Calculated properties

Calculations on orthorhombic La3TaO7(110) on top of rhombohedral InSe(0001) with r2SCAN+rVV10 with HSE06 band edges yield a valence band offset E_v(La3TaO7) − E_v(InSe) of 0.190 eV and a conduction band offset E_c(La3TaO7) − E_c(InSe) of 3.99 eV.
Calculations on tetragonal WSi2(001) on top of defect chalcopyrite ZnAl2Te4(100) with r2SCAN+rVV10 (remark: this method failed a lab check: work of separation) yield an ideal work of separation of 0.512 J m-2.
With r2SCAN+rVV10 with HSE06 band edges, we obtain for SiC(110) (F-43m) with a rhombohedral Sb(0001) overlayer (remark: this method failed a lab check: a barrier's change between two metals on one substrate) an n-type barrier height of 0.394 eV and a p-type barrier height of 1.83 eV.
With r2SCAN+rVV10 with HSE06 band edges, we obtain for monolayer GaS stacked on monolayer GaTe a conduction band offset E_c(GaS) − E_c(GaTe) of -0.0179 eV.
With r2SCAN+rVV10, we obtain for face-centered cubic Pb(110) on top of trigonal Te(10-10) (remark: this method failed a lab check: work of separation) an ideal work of separation of 0.611 J m-2.
Calculations on spinel ZnCr2O4(110) on top of cubic Ge(110), lattice match 2 with r2SCAN+rVV10 yield an ideal work of separation of 1.68 J m-2, a minimum atom–atom distance between film and substrate of 1.86 Å and an interface dipole barrier of -0.551 eV.
With HSE06+SOC, we obtain for the AlGaSb (Al content 43.75%)/AlGaSb (Al content 50%) interface (substrate: In0.25Al0.75Sb(001)) a conduction band offset E_c(Al0.5Ga0.5Sb) − E_c(Al0.4375Ga0.5625Sb) of 0.0684 eV, a valence band offset E_v(Al0.4375Ga0.5625Sb) − E_v(Al0.5Ga0.5Sb) of 0.0341 eV, a calculated bandgap of Al0.4375Ga0.5625Sb of 0.880 eV and a calculated bandgap of Al0.5Ga0.5Sb of 0.983 eV.
With r2SCAN+rVV10 with HSE06 band edges, we obtain for orthorhombic SrBi2Ta2O9(100) with a tetragonal MnAl(001) overlayer (remark: this method failed a lab check: a barrier's change between two metals on one substrate) an n-type barrier height of 0.434 eV and a p-type barrier height of 3.30 eV.